Computed values

* H diffusion along the Σ17 (410)[001] symmetric tilt grain boundary in fcc Cu: RPBE (remark: the same calculation in r2SCAN missed its lab check) segregation energy relative to the most stable site in bulk Cu (negative = favourable) -0.22 eV
* Al interfacial diffusion along the coincidence boundary between Cu(111) and 3C-SiC(111) terminated by Si, matched at 13:9 surface cells, rotated by 13.9°, SiC strained by -1.4% and -1.4%: RPBE (remark: the same calculation in r2SCAN missed its lab check; an idealized interface) segregation energy relative to the most stable site in bulk Cu (negative = favourable) 0.00 eV
* Mn diffusion along the coincidence interface of Cu(111) with N-terminated WC-type TaN(0001), matched at 4:3 surface cells, rotated by 30°, TaN strained by -0.6% and -0.6%: RPBE (remark: the same calculation in r2SCAN missed its lab check; an idealized interface) segregation energy relative to the most stable site in bulk Cu (negative = favourable) -0.85 eV